Simulation summary

SnMoSe4 in P-6m2, Sb dopant on a Sn site, 1 out of 4 / rev-vdW-DF2 / a-axis length: 3.477 Å / c: 13.22 Å / ⟨d_NN⟩ (dopant site, 6-fold coordination): 2.787 Å / relative change in mean atomic volume: 0.636 %
Sn3N4 in P31c / PBEsol / a-axis length: 9.105 Å / c: 6.592 Å
TiSi in Cmmm / r²SCAN / a-axis length: 3.636 Å / b lattice parameter: 4.179 Å / c: 3.798 Å / D_calc: 4.370 g cm⁻³ / mean distance to the closest neighbouring atom: 2.629 Å / shortest nearest-neighbor distance: 2.629 Å; vs measured: TiSi (orthorhombic, Pnma): density = 4.34 g/cm³ (printed as specific gravity)
RbNa2BO3 in Pmmn, H dopant on an O site (5-fold site), 8.33% H-doped / r²SCAN / a-axis length: 5.702 Å / b lattice parameter: 6.129 Å / c: 5.805 Å / average nearest-neighbor distance at the doped site: 1.251 Å / relative change in mean atomic volume: 6.779 %